{"compound": "Tl2Lu3Cu5S8", "space_group": "Cm", "method": "DFT (r2SCAN)", "Tl 6s orbital occupancy per atom": 1.9, "band center ε_6s − E_VBM of occupied Tl states [eV]": -4.98, "Tl 6p orbital occupancy per atom": 1.0, "Lu 5d orbital occupancy per atom": 2.0, "Lu 4f orbital occupancy per atom": 14, "band center ε_4f − E_VBM of occupied Lu states [eV]": -4.93}
{"compound": "Cu6Zn2Ge", "space_group": "P-1", "method": "DFT (r2SCAN)", "Ge 4p orbital occupancy per atom": 3.6, "centre of gravity of the occupied Ge 4p states with respect to the Fermi energy [eV]": -4.47}
{"compound": "Li2Fe2NpO6", "space_group": "C2/m", "method": "r2SCAN+U", "Fe 3d orbital occupancy per atom": 6.1, "band center ε_3d − E_VBM of occupied Fe states [eV]": -3.62, "Np 6d orbital occupancy per atom": 1.7, "band center ε_6d − E_VBM of occupied Np states [eV]": -5.11, "Np 5f orbital occupancy per atom": 3.6, "band center ε_5f − E_VBM of occupied Np states [eV]": -2.77}
{"compound": "Cs4SrCa3Br12", "space_group": "Im-3m", "method": "r2SCAN+rVV10", "Cs 5p orbital occupancy per atom": 6.0, "band center ε_5p − E_VBM of occupied Cs states [eV]": -6.65, "Br 4p orbital occupancy per atom": 5.8, "band center ε_4p − E_VBM of occupied Br states [eV]": -1.04}